r²SCAN run on ThAs2 [Pnma] finished: volumetric mass density = 8.71 g/cm^3, decomposition energy (negative if stable) = -14 meV/atom, E_coh = 5.10 eV atom⁻¹, total density of states (TDOS) at EF = 0.05 per eV per atom
r²SCAN run on LiCeCu2P2 [P-3m1] (remark: the magnetic order is undecided) finished: magnetization M = 0.16 μB per atom
r²SCAN run on InNbO3 [I41md] finished: magnetization M = 0.00 μB per atom
an optimally tuned hybrid (PBE-based) run on β-NaFeO2-type LiGaS2 finished: SR exact-exchange weight from optimal tuning = 33.5 %, spatial spread of the Wannier orbital on which the hybrid functional is tuned = 1.91 Å²
r²SCAN run on W2GaC [P63/mmc] finished: magnetization M = 0.00 μB per atom
r²SCAN run on L21-Ni2TiAl, (110) surface (remark: on (110), next to Ni and Ti) finished: EFS(NH3 dissociation, adjacent fragments, r²SCAN) = -1.84 eV
r²SCAN run on LaSiBO5 [P31] finished: enthalpy of formation = -3.25 eV atom⁻¹
r²SCAN run on Ba5Au2O8 [I4/mmm], spin-restricted finished: atomic volume = 17.6 Å³/atom
r²SCAN run on LaGe [Cmcm], (010) surface finished: work function Φ = 1.99 eV
r2SCAN+rVV10 run on CaGe3Se4 [Pm] finished: magnetization M = 0.00 μB per atom
r²SCAN run on Ni7PtSi8 [P-1], Cl interstitial defect finished: volume change on inserting one Cl atom = 24.3 Å³
r2SCAN+D4 run on TiTe5 [Cmcm], (010) surface finished: E_surf = 0.12 J m-2
r²SCAN run on Sr2MnZn2As2O2 [I4/mmm] finished: magnetization M = 0.00 μB per atom
r²SCAN run on Ni2ZrGe [P63/mmc], (11-20) surface, slab: large finished: adsorption energy E_ads of H at the r2SCAN level = -0.992 eV
r²SCAN run on SrGe4O9 [P321] finished: volumetric mass density = 4.87 g/cm^3, decomposition energy (negative if stable) = -7 meV/atom, E_coh = 5.14 eV atom⁻¹
r²SCAN run on Be8Sn8BiAs12P3 [C2], (10-1) surface finished: E_surf = 0.80 J m-2